DFT results

Crystal & Space group & Case & Functional & Remark & Result \\
\hline
hexagonal gallium nitride & - & beryllium replacing gallium paired with zinc replacing gallium, net spin moment: 0 μB for charge 0, 1 μB for charge -1 & HSE06 & one charge is never the lowest (negative U); one vibration describes it poorly; such values missed their lab check & effective phonon energy at charge 0, 0/-1 configuration coordinate 56 meV; effective phonon energy at charge -1, 0/-1 configuration coordinate 52 meV \\
InGaZnO4 & P2/m & Sn on In's site next to Zn on Ga's site, with its cations ordered, on the In site with 6 O neighbours at a mean 2.19 Å, net spin 1 μB at charge +1 and 0 μB at charge 0 & r²SCAN & one charge would lose its carrier to a band; such values missed their lab check & effective phonon energy at charge +1, +1/0 configuration coordinate 27 meV; Franck–Condon energy E$_{FC}$ in final charge state 0, from the ground-state geometry of initial charge state +1 0.38 eV; S (q = 0, from the q = +1 geometry) 7.2; effective phonon energy at charge 0, +1/0 configuration coordinate 33 meV; emission bandwidth at 0 K for electron capture by a center of charge +1 0.36 eV \\
anatase titanium dioxide & I4$_1$/amd & copper replacing titanium, net spin moment: 5 μB for charge +2, 4 μB for charge +1 & HSE06 & the same atoms are lower as another defect; such values missed their lab check & effective phonon energy at charge +2, +2/+1 configuration coordinate 34 meV; Franck–Condon energy E$_{FC}$ in final charge state +1, from the ground-state geometry of initial charge state +2 1.03 eV; S (q = +1, from the q = +2 geometry) 24; effective phonon energy at charge +1, +2/+1 configuration coordinate 36 meV; emission bandwidth at 0 K for electron capture by a center of charge +2 0.50 eV \\
monoclinic ZrO2 & P21/c & Ni on Zr's site, net spin 2 μB at charge 0 and 1 μB at charge -1 & DD-r²SCAN & the same atoms are lower as another defect; such values missed their lab check & effective phonon energy at charge 0, 0/-1 configuration coordinate 35 meV; Franck–Condon energy E$_{FC}$ in final charge state -1, from the ground-state geometry of initial charge state 0 1.40 eV; S (q = -1, from the q = 0 geometry) 32; effective phonon energy at charge -1, 0/-1 configuration coordinate 39 meV; emission bandwidth at 0 K for electron capture by a center of charge 0 0.57 eV \\